Relaxed structures from a DFT study of the reaction O-InMe2* + N2O → O-InMe(OMe)* + N2 (oxidant's insertion; following O-H* + InMe3 → O-InMe2* + CH4; the grafted In is bonded to one O and one OH of the surface) on hydroxylated bixbyite In2O3(111), with 3.4 bridging OH per nm²

They can include metastable forms, forms that only their symmetry keeps from distorting, and reference structures, such as a clean host or a free molecule. Many lattices were held, and may come from another functional. Learned potentials proposed many of the starting structures, and made any amorphous part.

A slab (2 C, 17 H, 49 In, 2 N and 79 O atoms), relaxed in r2SCAN+rVV10 with the first 49 atoms held:
149
Lattice="14.3236 0 0 -7.1618 12.4046 0 0 0 27.5" pbc="T T F"
H 4.276 0.312 6.001
H 11.913 3.546 6
H 5.291 8.563 6
H 0.086 6.326 6.257
H -1.729 9.163 6.256
H 1.632 9.319 6.257
O 4.125 0.157 6.938
O 12.12 3.493 6.937
O 5.232 8.755 6.94
O -0.043 6.332 7.211
O 1.694 9.202 7.21
O -1.659 9.272 7.21
O 3.449 5.996 7.622
O -3.696 6.416 7.621
O 0.241 12.394 7.621
O 8.838 3.029 7.812
O 5.363 3.233 7.812
O 7.277 6.14 7.812
O 10.528 0.13 7.859
O 2.008 3.218 7.858
O 8.942 9.052 7.859
In -1.904 5.331 8.169
In 3.492 8.091 8.17
In -1.595 11.385 8.169
In 3.666 1.933 8.328
In 7.031 1.986 8.265
In 10.812 2.209 8.328
In 9.084 5.096 8.264
In 5.364 5.319 8.264
In 7 8.26 8.328
In -0.003 8.269 8.389
In 1.7 5.216 8.525
In -3.497 8.32 8.525
In 1.79 11.269 8.525
In 0.347 2.245 8.673
In -5.394 10.978 8.673
In 5.04 11.583 8.672
O 1.87 0.644 8.817
O 12.826 1.298 8.816
O 6.782 10.46 8.818
O -0.257 4.351 9.133
O 3.517 10.007 9.134
O -3.268 10.448 9.133
O 5.279 0.783 9.196
O 11.002 4.181 9.196
O 5.198 7.437 9.195
O -1.653 7.294 9.305
O 1.667 7.327 9.305
O -0.021 10.185 9.306
O 7.324 2.229 10.347
O 5.44 4.94 10.339
O 8.721 5.191 10.347
O 3.475 2.355 10.532
O 7.449 8.204 10.533
O 10.537 1.834 10.555
O 1.943 4.887 10.694
O -3.902 8.276 10.702
O 1.957 11.653 10.718
O 0.296 2.026 10.846
O -5.551 11.141 10.842
O 5.262 11.643 10.849
In 2.053 0.872 11.182
In 5.388 1.313 11.193
In 12.544 1.353 11.158
In 10.502 4.035 11.22
In 5.561 7.075 11.221
In 6.895 10.179 11.182
In 0.001 4.145 11.321
In -3.577 10.337 11.325
In 3.578 10.332 11.33
In 7.155 4.121 11.381
In 0.264 10.483 11.448
In 3.807 4.227 11.496
In 1.782 6.931 11.461
In 8.903 6.98 11.487
In -2.059 7.386 11.468
In 8.767 1.185 11.552
O -0.288 6.261 11.784
O 1.859 9.035 11.793
O -1.588 9.537 11.804
O -1.925 3.398 11.953
O 5.189 9.042 11.984
O -3.257 12.389 11.968
O 6.853 0.055 12.107
O 10.836 5.917 12.153
O 3.757 6.435 12.154
O 5.594 3.038 12.413
O 8.883 3.264 12.413
O 6.99 6.019 12.399
O 1.639 0.98 13.314
O 12.651 0.951 13.271
O 7.251 10.458 13.289
O 0.281 3.97 13.494
O 3.301 4.08 13.504
O 9.024 7.469 13.495
O -3.877 10.186 13.491
O 3.557 10.674 13.5
O 9.052 0.741 13.671
O 1.487 7.002 13.826
O -1.856 7.619 13.81
O 0.366 10.266 13.942
In -0.338 6.036 13.983
In 2.1 9.094 13.97
In -1.787 9.676 13.996
In -1.65 3.063 14.139
In -3.739 12.345 14.137
In 7.112 0.082 14.233
In 5.384 9.459 14.17
In 7.152 12.386 14.232
In 10.962 0.192 14.425
In 3.485 6.077 14.366
In 10.659 6.336 14.358
In 1.851 2.927 14.531
In 8.939 2.965 14.501
In 5.174 3.197 14.488
In 7.272 6.298 14.482
In 8.757 9.296 14.482
O -1.992 5.068 14.822
O 3.784 8.169 14.82
O -1.859 11.611 14.826
O 7.001 2.138 14.933
O 8.94 5.05 14.938
O 5.451 5.257 14.934
O 10.885 2.322 14.991
O 3.649 1.84 15.084
O 6.925 8.3 15.097
O 5.573 11.363 15.333
O -0.021 1.935 15.375
O -5.457 11.407 15.414
O 2.144 4.809 15.724
O -4.058 8.138 15.706
H -0.336 1.67 16.298
H -5.44 11.541 16.369
O 3.163 12.261 16.505
H 2.251 4.801 16.681
H -4.121 8.018 16.658
H 10.089 0.747 16.797
In 5.053 11.615 17.33
O 13.238 1.002 17.565
H 11.786 2.507 17.665
N 8.039 9.656 17.991
C 12.598 2.061 18.26
N 8.212 8.618 18.304
H 5.108 9.11 18.308
H -0.995 2.852 18.47
C 4.851 10.059 18.78
H 3.81 10.028 19.105
H 12.187 1.732 19.225
H 5.498 10.235 19.638

A slab (2 C, 17 H, 49 In, 2 N and 79 O atoms), relaxed in r2SCAN+rVV10 with the first 49 atoms held:
149
Lattice="14.3236 0 0 -7.1618 12.4046 0 0 0 27.5" pbc="T T F"
H 4.276 0.312 6.001
H 11.913 3.546 6
H 5.291 8.563 6
H 0.086 6.326 6.257
H -1.729 9.163 6.256
H 1.632 9.319 6.257
O 4.125 0.157 6.938
O 12.12 3.493 6.937
O 5.232 8.755 6.94
O -0.043 6.332 7.211
O 1.694 9.202 7.21
O -1.659 9.272 7.21
O 3.449 5.996 7.622
O -3.696 6.416 7.621
O 0.241 12.394 7.621
O 8.838 3.029 7.812
O 5.363 3.233 7.812
O 7.277 6.14 7.812
O 10.528 0.13 7.859
O 2.008 3.218 7.858
O 8.942 9.052 7.859
In -1.904 5.331 8.169
In 3.492 8.091 8.17
In -1.595 11.385 8.169
In 3.666 1.933 8.328
In 7.031 1.986 8.265
In 10.812 2.209 8.328
In 9.084 5.096 8.264
In 5.364 5.319 8.264
In 7 8.26 8.328
In -0.003 8.269 8.389
In 1.7 5.216 8.525
In -3.497 8.32 8.525
In 1.79 11.269 8.525
In 0.347 2.245 8.673
In -5.394 10.978 8.673
In 5.04 11.583 8.672
O 1.87 0.644 8.817
O 12.826 1.298 8.816
O 6.782 10.46 8.818
O -0.257 4.351 9.133
O 3.517 10.007 9.134
O -3.268 10.448 9.133
O 5.279 0.783 9.196
O 11.002 4.181 9.196
O 5.198 7.437 9.195
O -1.653 7.294 9.305
O 1.667 7.327 9.305
O -0.021 10.185 9.306
O 7.328 2.227 10.347
O 5.449 4.937 10.336
O 8.722 5.189 10.347
O 3.472 2.352 10.534
O 7.453 8.204 10.53
O 10.54 1.832 10.557
O 1.94 4.887 10.693
O -3.903 8.275 10.701
O 1.957 11.652 10.717
O 0.296 2.028 10.848
O -5.553 11.143 10.842
O 5.264 11.645 10.854
In 2.046 0.871 11.187
In 5.388 1.311 11.193
In 12.546 1.35 11.166
In 10.497 4.035 11.217
In 5.565 7.078 11.221
In 6.895 10.178 11.185
In 0 4.148 11.317
In -3.581 10.336 11.322
In 3.577 10.328 11.333
In 7.159 4.117 11.384
In 3.812 4.23 11.483
In 1.782 6.933 11.463
In 8.903 6.978 11.484
In -2.06 7.385 11.466
In 0.266 10.482 11.451
In 8.771 1.182 11.554
O -0.29 6.261 11.786
O 1.857 9.033 11.796
O -1.592 9.537 11.796
O -1.929 3.402 11.945
O 5.196 9.044 11.981
O -3.266 12.392 11.971
O 6.851 0.056 12.105
O 3.759 6.431 12.14
O 10.839 5.915 12.151
O 5.597 3.035 12.411
O 8.889 3.261 12.418
O 6.991 6.017 12.397
O 1.619 0.975 13.333
O 12.671 0.973 13.292
O 7.26 10.454 13.293
O 0.271 3.962 13.494
O 3.312 4.085 13.489
O 9.029 7.463 13.491
O -3.88 10.183 13.49
O 3.553 10.669 13.495
O 9.061 0.744 13.671
O 1.489 6.999 13.822
O -1.86 7.621 13.815
O 0.359 10.273 13.926
In -0.336 6.04 13.984
In 2.1 9.095 13.987
In -1.789 9.68 13.981
In -1.676 3.073 14.118
In -3.742 12.343 14.135
In 7.116 0.084 14.231
In 5.387 9.467 14.176
In 7.143 12.366 14.258
In 3.496 6.077 14.353
In 10.657 6.335 14.356
In 10.966 0.171 14.455
In 1.869 2.938 14.499
In 8.952 2.951 14.508
In 5.187 3.193 14.485
In 7.274 6.292 14.48
In 8.759 9.285 14.486
O -1.992 5.069 14.82
O 3.802 8.152 14.781
O -1.862 11.612 14.819
O 7.008 2.134 14.938
O 8.946 5.04 14.932
O 5.457 5.248 14.934
O 10.897 2.297 15.019
O 3.651 1.842 15.074
O 6.93 8.294 15.089
O 5.559 11.386 15.333
O 0.014 1.96 15.416
O -5.45 11.399 15.433
O 2.149 4.808 15.714
O -4.067 8.134 15.72
H -0.154 1.943 16.367
H -5.384 11.52 16.387
O 3.026 12 16.428
O 1.428 9.252 16.609
H 2.289 4.795 16.666
H -4.217 7.983 16.659
H 9.858 0.405 16.838
N 0.806 10.207 16.941
H 4.057 8.792 17.215
N 0.214 11.111 17.257
In 4.917 11.35 17.382
H 12.433 1.63 17.577
H 5.708 8.805 17.842
C 4.729 9.283 17.923
H -0.419 0.832 18.22
C 12.81 0.814 18.202
H 4.352 9.167 18.94
H 12.465 0.982 19.224

A slab (2 C, 17 H, 49 In, 2 N and 79 O atoms), relaxed in r2SCAN+rVV10 with the first 49 atoms held:
149
Lattice="14.3236 0 0 -7.1618 12.4046 0 0 0 27.5" pbc="T T F"
H 4.276 0.312 6.001
H 11.913 3.546 6
H 5.291 8.563 6
H 0.086 6.326 6.257
H -1.729 9.163 6.256
H 1.632 9.319 6.257
O 4.125 0.157 6.938
O 12.12 3.493 6.937
O 5.232 8.755 6.94
O -0.043 6.332 7.211
O 1.694 9.202 7.21
O -1.659 9.272 7.21
O 3.449 5.996 7.622
O -3.696 6.416 7.621
O 0.241 12.394 7.621
O 8.838 3.029 7.812
O 5.363 3.233 7.812
O 7.277 6.14 7.812
O 10.528 0.13 7.859
O 2.008 3.218 7.858
O 8.942 9.052 7.859
In -1.904 5.331 8.169
In 3.492 8.091 8.17
In -1.595 11.385 8.169
In 3.666 1.933 8.328
In 7.031 1.986 8.265
In 10.812 2.209 8.328
In 9.084 5.096 8.264
In 5.364 5.319 8.264
In 7 8.26 8.328
In -0.003 8.269 8.389
In 1.7 5.216 8.525
In -3.497 8.32 8.525
In 1.79 11.269 8.525
In 0.347 2.245 8.673
In -5.394 10.978 8.673
In 5.04 11.583 8.672
O 1.87 0.644 8.817
O 12.826 1.298 8.816
O 6.782 10.46 8.818
O -0.257 4.351 9.133
O 3.517 10.007 9.134
O -3.268 10.448 9.133
O 5.279 0.783 9.196
O 11.002 4.181 9.196
O 5.198 7.437 9.195
O -1.653 7.294 9.305
O 1.667 7.327 9.305
O -0.021 10.185 9.306
O 7.325 2.228 10.348
O 5.447 4.938 10.337
O 8.721 5.192 10.347
O 3.471 2.352 10.535
O 7.453 8.204 10.531
O 10.541 1.832 10.556
O 1.94 4.886 10.694
O -3.902 8.277 10.703
O 1.954 11.654 10.713
O 0.296 2.027 10.849
O -5.551 11.142 10.842
O 5.264 11.647 10.852
In 2.046 0.871 11.192
In 5.388 1.31 11.195
In 12.546 1.349 11.169
In 10.497 4.035 11.217
In 5.565 7.076 11.221
In 6.895 10.179 11.18
In 0 4.146 11.318
In -3.578 10.338 11.325
In 3.575 10.331 11.325
In 7.159 4.119 11.384
In 0.263 10.482 11.446
In 3.812 4.228 11.485
In 1.781 6.931 11.461
In 8.904 6.979 11.489
In -2.061 7.386 11.468
In 8.77 1.184 11.551
O -0.291 6.26 11.786
O 1.854 9.033 11.789
O -1.591 9.536 11.802
O -1.929 3.401 11.947
O 5.192 9.044 11.974
O -3.266 12.394 11.975
O 6.85 0.051 12.108
O 3.758 6.433 12.144
O 10.837 5.916 12.153
O 5.597 3.036 12.412
O 8.888 3.263 12.415
O 6.992 6.019 12.4
O 1.618 0.97 13.339
O 12.672 0.971 13.297
O 7.252 10.459 13.286
O 0.27 3.96 13.496
O 3.31 4.084 13.491
O 9.03 7.469 13.498
O -3.877 10.187 13.492
O 3.55 10.675 13.479
O 9.06 0.746 13.662
O 1.486 7.001 13.825
O -1.859 7.618 13.816
O 0.362 10.263 13.934
In -0.338 6.037 13.983
In 2.101 9.101 13.969
In -1.787 9.676 13.991
In -1.677 3.072 14.122
In -3.739 12.342 14.143
In 7.126 0.072 14.235
In 5.377 9.475 14.159
In 7.138 12.362 14.271
In 3.49 6.078 14.356
In 10.655 6.331 14.36
In 10.96 0.174 14.454
In 1.868 2.934 14.502
In 8.949 2.949 14.505
In 5.188 3.193 14.487
In 7.274 6.29 14.485
In 8.751 9.297 14.476
O -1.992 5.068 14.824
O 3.788 8.163 14.788
O -1.856 11.61 14.827
O 7.007 2.128 14.939
O 8.944 5.038 14.927
O 5.452 5.251 14.935
O 10.894 2.301 15.015
O 3.653 1.843 15.075
O 6.913 8.295 15.07
O 5.545 11.369 15.337
O 0.011 1.957 15.421
O -5.458 11.39 15.428
O 2.147 4.808 15.716
O -4.091 8.121 15.712
H -0.151 1.935 16.374
H -5.444 11.446 16.391
O 2.995 12.007 16.4
H 2.289 4.793 16.668
H -4.025 8.079 16.67
H 9.823 0.402 16.823
H 4.771 8.585 17.137
In 4.854 11.296 17.374
H 12.472 1.551 17.644
O 7.434 7.234 17.834
N 7.614 8.396 17.815
N 7.797 9.51 17.809
C 4.436 9.261 17.927
H 3.356 9.141 18.04
H -0.369 0.667 18.13
C 12.863 0.7 18.211
H 4.919 8.997 18.869
H 12.614 0.844 19.263

A slab (2 C, 17 H, 49 In, 2 N and 79 O atoms), relaxed in r2SCAN+rVV10 with the first 49 atoms held:
149
Lattice="14.3236 0 0 -7.1618 12.4046 0 0 0 27.5" pbc="T T F"
H 4.276 0.312 6.001
H 11.913 3.546 6
H 5.291 8.563 6
H 0.086 6.326 6.257
H -1.729 9.163 6.256
H 1.632 9.319 6.257
O 4.125 0.157 6.938
O 12.12 3.493 6.937
O 5.232 8.755 6.94
O -0.043 6.332 7.211
O 1.694 9.202 7.21
O -1.659 9.272 7.21
O 3.449 5.996 7.622
O -3.696 6.416 7.621
O 0.241 12.394 7.621
O 8.838 3.029 7.812
O 5.363 3.233 7.812
O 7.277 6.14 7.812
O 10.528 0.13 7.859
O 2.008 3.218 7.858
O 8.942 9.052 7.859
In -1.904 5.331 8.169
In 3.492 8.091 8.17
In -1.595 11.385 8.169
In 3.666 1.933 8.328
In 7.031 1.986 8.265
In 10.812 2.209 8.328
In 9.084 5.096 8.264
In 5.364 5.319 8.264
In 7 8.26 8.328
In -0.003 8.269 8.389
In 1.7 5.216 8.525
In -3.497 8.32 8.525
In 1.79 11.269 8.525
In 0.347 2.245 8.673
In -5.394 10.978 8.673
In 5.04 11.583 8.672
O 1.87 0.644 8.817
O 12.826 1.298 8.816
O 6.782 10.46 8.818
O -0.257 4.351 9.133
O 3.517 10.007 9.134
O -3.268 10.448 9.133
O 5.279 0.783 9.196
O 11.002 4.181 9.196
O 5.198 7.437 9.195
O -1.653 7.294 9.305
O 1.667 7.327 9.305
O -0.021 10.185 9.306
O 7.327 2.226 10.348
O 5.446 4.938 10.337
O 8.721 5.19 10.347
O 3.472 2.352 10.534
O 7.452 8.203 10.53
O 10.541 1.832 10.557
O 1.941 4.886 10.693
O -3.903 8.277 10.702
O 1.956 11.653 10.715
O 0.296 2.028 10.848
O -5.551 11.143 10.843
O 5.265 11.646 10.853
In 2.047 0.871 11.189
In 5.388 1.309 11.195
In 12.546 1.35 11.167
In 10.497 4.036 11.217
In 5.564 7.077 11.22
In 6.896 10.177 11.184
In 0 4.147 11.317
In -3.579 10.336 11.327
In 3.577 10.331 11.328
In 7.158 4.118 11.383
In 0.263 10.482 11.446
In 3.812 4.228 11.485
In 1.781 6.931 11.461
In 8.903 6.979 11.486
In -2.061 7.387 11.468
In 8.771 1.182 11.554
O -0.292 6.261 11.785
O 1.855 9.033 11.789
O -1.59 9.537 11.803
O -1.929 3.403 11.944
O 5.193 9.042 11.98
O -3.265 12.393 11.974
O 6.853 0.053 12.108
O 3.757 6.434 12.145
O 10.837 5.917 12.152
O 5.597 3.035 12.412
O 8.888 3.262 12.417
O 6.99 6.016 12.398
O 1.62 0.975 13.334
O 12.672 0.974 13.294
O 7.256 10.453 13.29
O 0.269 3.963 13.495
O 3.31 4.086 13.491
O 9.024 7.468 13.493
O -3.876 10.184 13.494
O 3.553 10.673 13.485
O 9.062 0.744 13.669
O 1.484 7.001 13.824
O -1.863 7.62 13.815
O 0.362 10.264 13.934
In -0.341 6.039 13.982
In 2.1 9.101 13.968
In -1.786 9.678 13.995
In -1.677 3.074 14.119
In -3.739 12.341 14.142
In 7.124 0.075 14.235
In 5.382 9.468 14.171
In 7.143 12.364 14.26
In 3.489 6.079 14.357
In 10.653 6.339 14.36
In 10.964 0.174 14.456
In 1.868 2.935 14.499
In 8.95 2.952 14.508
In 5.187 3.194 14.486
In 7.272 6.294 14.48
In 8.754 9.29 14.491
O -1.995 5.069 14.82
O 3.783 8.164 14.796
O -1.855 11.613 14.827
O 7.008 2.131 14.939
O 8.943 5.042 14.932
O 5.452 5.251 14.934
O 10.895 2.301 15.017
O 3.652 1.843 15.076
O 6.919 8.293 15.088
O 5.552 11.379 15.327
O 0.012 1.961 15.416
O -5.454 11.4 15.422
O 2.146 4.807 15.716
O -4.073 8.139 15.718
H -0.147 1.944 16.369
H -5.426 11.475 16.384
O 3.029 12.006 16.425
H 2.289 4.79 16.667
H -4.205 8.012 16.663
H 9.852 0.4 16.847
H 3.808 8.828 17.369
In 4.891 11.309 17.367
H 5.551 8.69 17.568
H 12.518 1.562 17.682
C 4.667 9.239 17.902
H -0.314 0.677 18.119
O 8.186 10.123 18.079
C 12.919 0.7 18.224
H 4.533 9.11 18.977
N 7.69 10.122 19.155
H 12.691 0.825 19.284
N 7.21 10.123 20.174

A slab (2 C, 17 H, 49 In, 2 N and 79 O atoms), relaxed in r2SCAN+rVV10 with the first 49 atoms held:
149
Lattice="14.3236 0 0 -7.1618 12.4046 0 0 0 27.5" pbc="T T F"
H 4.276 0.312 6.001
H 11.913 3.546 6
H 5.291 8.563 6
H 0.086 6.326 6.257
H -1.729 9.163 6.256
H 1.632 9.319 6.257
O 4.125 0.157 6.938
O 12.12 3.493 6.937
O 5.232 8.755 6.94
O -0.043 6.332 7.211
O 1.694 9.202 7.21
O -1.659 9.272 7.21
O 3.449 5.996 7.622
O -3.696 6.416 7.621
O 0.241 12.394 7.621
O 8.838 3.029 7.812
O 5.363 3.233 7.812
O 7.277 6.14 7.812
O 10.528 0.13 7.859
O 2.008 3.218 7.858
O 8.942 9.052 7.859
In -1.904 5.331 8.169
In 3.492 8.091 8.17
In -1.595 11.385 8.169
In 3.666 1.933 8.328
In 7.031 1.986 8.265
In 10.812 2.209 8.328
In 9.084 5.096 8.264
In 5.364 5.319 8.264
In 7 8.26 8.328
In -0.003 8.269 8.389
In 1.7 5.216 8.525
In -3.497 8.32 8.525
In 1.79 11.269 8.525
In 0.347 2.245 8.673
In -5.394 10.978 8.673
In 5.04 11.583 8.672
O 1.87 0.644 8.817
O 12.826 1.298 8.816
O 6.782 10.46 8.818
O -0.257 4.351 9.133
O 3.517 10.007 9.134
O -3.268 10.448 9.133
O 5.279 0.783 9.196
O 11.002 4.181 9.196
O 5.198 7.437 9.195
O -1.653 7.294 9.305
O 1.667 7.327 9.305
O -0.021 10.185 9.306
O 7.328 2.227 10.347
O 5.449 4.937 10.336
O 8.722 5.189 10.347
O 3.472 2.352 10.533
O 7.453 8.204 10.53
O 10.541 1.832 10.557
O 1.94 4.887 10.693
O -3.902 8.275 10.701
O 1.957 11.652 10.717
O 0.296 2.028 10.849
O -5.552 11.143 10.842
O 5.263 11.645 10.854
In 2.046 0.872 11.188
In 5.388 1.311 11.193
In 12.546 1.35 11.167
In 10.498 4.035 11.217
In 5.566 7.078 11.221
In 6.896 10.178 11.184
In 0 4.148 11.318
In -3.58 10.336 11.323
In 3.577 10.328 11.334
In 7.159 4.117 11.384
In 3.812 4.229 11.482
In 1.782 6.933 11.462
In 8.904 6.977 11.485
In -2.06 7.386 11.467
In 0.267 10.482 11.451
In 8.771 1.182 11.554
O -0.29 6.261 11.787
O 1.857 9.033 11.798
O -1.591 9.537 11.797
O -1.928 3.401 11.946
O 5.197 9.045 11.98
O -3.266 12.392 11.97
O 6.852 0.056 12.106
O 3.759 6.43 12.138
O 10.84 5.916 12.151
O 5.598 3.034 12.411
O 8.889 3.261 12.418
O 6.991 6.017 12.398
O 1.619 0.974 13.334
O 12.673 0.973 13.293
O 7.261 10.454 13.292
O 0.272 3.963 13.496
O 3.312 4.083 13.488
O 9.03 7.463 13.491
O -3.879 10.183 13.491
O 3.554 10.668 13.497
O 9.062 0.744 13.671
O 1.49 6.998 13.825
O -1.86 7.622 13.817
O 0.361 10.272 13.93
In -0.336 6.041 13.984
In 2.102 9.092 13.988
In -1.787 9.682 13.982
In -1.675 3.074 14.12
In -3.742 12.342 14.135
In 7.117 0.084 14.232
In 5.39 9.466 14.172
In 7.144 12.365 14.26
In 3.498 6.074 14.352
In 10.657 6.337 14.358
In 10.968 0.172 14.454
In 1.87 2.937 14.501
In 8.952 2.952 14.508
In 5.188 3.192 14.486
In 7.274 6.292 14.482
In 8.759 9.285 14.486
O -1.991 5.07 14.821
O 3.807 8.148 14.778
O -1.862 11.614 14.817
O 7.009 2.134 14.939
O 8.947 5.041 14.936
O 5.458 5.246 14.937
O 10.897 2.3 15.017
O 3.652 1.841 15.074
O 6.93 8.293 15.09
O 5.559 11.381 15.334
O 0.013 1.961 15.416
O -5.45 11.398 15.434
O 2.156 4.806 15.716
O -4.069 8.134 15.722
H -0.152 1.944 16.368
H -5.386 11.517 16.388
O 3.035 12.033 16.435
O 1.494 9.302 16.607
H 2.299 4.795 16.668
H -4.22 7.982 16.661
H 9.889 0.451 16.836
N 0.84 10.239 16.927
H 4.264 8.734 17.084
N 0.217 11.126 17.233
In 4.913 11.344 17.382
H 12.47 1.616 17.627
C 4.624 9.294 17.95
H -0.352 0.78 18.141
C 12.878 0.779 18.204
H 5.569 8.86 18.282
H 3.896 9.222 18.761
H 12.611 0.922 19.253

A slab (2 C, 17 H, 49 In and 78 O atoms), relaxed in r2SCAN+rVV10 with the first 49 atoms held:
146
Lattice="14.3236 0 0 -7.1618 12.4046 0 0 0 27.5" pbc="T T F"
H 4.276 0.312 6.001
H 11.913 3.546 6
H 5.291 8.563 6
H 0.086 6.326 6.257
H -1.729 9.163 6.256
H 1.632 9.319 6.257
O 4.125 0.157 6.938
O 12.12 3.493 6.937
O 5.232 8.755 6.94
O -0.043 6.332 7.211
O 1.694 9.202 7.21
O -1.659 9.272 7.21
O 3.449 5.996 7.622
O -3.696 6.416 7.621
O 0.241 12.394 7.621
O 8.838 3.029 7.812
O 5.363 3.233 7.812
O 7.277 6.14 7.812
O 10.528 0.13 7.859
O 2.008 3.218 7.858
O 8.942 9.052 7.859
In -1.904 5.331 8.169
In 3.492 8.091 8.17
In -1.595 11.385 8.169
In 3.666 1.933 8.328
In 7.031 1.986 8.265
In 10.812 2.209 8.328
In 9.084 5.096 8.264
In 5.364 5.319 8.264
In 7 8.26 8.328
In -0.003 8.269 8.389
In 1.7 5.216 8.525
In -3.497 8.32 8.525
In 1.79 11.269 8.525
In 0.347 2.245 8.673
In -5.394 10.978 8.673
In 5.04 11.583 8.672
O 1.87 0.644 8.817
O 12.826 1.298 8.816
O 6.782 10.46 8.818
O -0.257 4.351 9.133
O 3.517 10.007 9.134
O -3.268 10.448 9.133
O 5.279 0.783 9.196
O 11.002 4.181 9.196
O 5.198 7.437 9.195
O -1.653 7.294 9.305
O 1.667 7.327 9.305
O -0.021 10.185 9.306
O 7.326 2.227 10.348
O 5.446 4.938 10.337
O 8.72 5.189 10.346
O 3.472 2.352 10.535
O 7.452 8.204 10.531
O 10.54 1.832 10.556
O 1.941 4.887 10.693
O -3.903 8.276 10.702
O 1.956 11.653 10.715
O 0.296 2.028 10.848
O -5.552 11.142 10.843
O 5.266 11.645 10.853
In 2.046 0.871 11.189
In 5.388 1.309 11.195
In 12.545 1.35 11.166
In 10.496 4.035 11.216
In 5.564 7.078 11.221
In 6.896 10.178 11.187
In 0 4.147 11.317
In -3.579 10.336 11.326
In 3.579 10.33 11.328
In 7.158 4.118 11.384
In 0.264 10.482 11.447
In 3.812 4.229 11.486
In 1.781 6.932 11.462
In 8.903 6.978 11.484
In -2.06 7.387 11.468
In 8.77 1.183 11.551
O -0.291 6.261 11.785
O 1.857 9.033 11.79
O -1.592 9.537 11.802
O -1.929 3.403 11.943
O 5.196 9.044 11.984
O -3.267 12.393 11.973
O 6.851 0.052 12.106
O 3.758 6.434 12.145
O 10.838 5.916 12.15
O 5.597 3.035 12.412
O 8.888 3.263 12.416
O 6.99 6.017 12.397
O 1.618 0.975 13.336
O 12.67 0.974 13.291
O 7.258 10.456 13.295
O 0.27 3.961 13.494
O 3.31 4.086 13.492
O 9.026 7.465 13.491
O -3.879 10.185 13.495
O 3.556 10.673 13.483
O 9.06 0.745 13.664
O 1.485 7.002 13.824
O -1.862 7.619 13.814
O 0.361 10.264 13.93
In -0.339 6.038 13.982
In 2.101 9.104 13.97
In -1.787 9.677 13.993
In -1.679 3.072 14.117
In -3.74 12.342 14.138
In 7.124 0.074 14.233
In 5.381 9.473 14.179
In 7.139 12.367 14.263
In 3.489 6.08 14.357
In 10.654 6.336 14.356
In 10.96 0.173 14.455
In 1.867 2.936 14.5
In 8.949 2.951 14.507
In 5.188 3.194 14.486
In 7.271 6.293 14.479
In 8.756 9.287 14.486
O -1.995 5.068 14.817
O 3.784 8.165 14.798
O -1.857 11.612 14.824
O 7.007 2.129 14.939
O 8.942 5.041 14.929
O 5.451 5.252 14.934
O 10.894 2.299 15.016
O 3.651 1.843 15.074
O 6.922 8.294 15.085
O 5.55 11.388 15.335
O 0.009 1.96 15.417
O -5.453 11.399 15.435
O 2.143 4.809 15.714
O -4.071 8.135 15.716
H -0.162 1.945 16.368
H -5.39 11.517 16.39
O 2.995 11.969 16.398
H 2.28 4.793 16.667
H -4.198 7.996 16.66
H 9.787 0.345 16.827
H 3.943 8.811 17.304
In 4.878 11.347 17.38
H 12.386 1.63 17.545
H 5.664 8.778 17.686
C 4.719 9.276 17.915
H -0.48 0.844 18.234
C 12.749 0.824 18.191
H 4.488 9.15 18.974
H 12.38 1.005 19.202
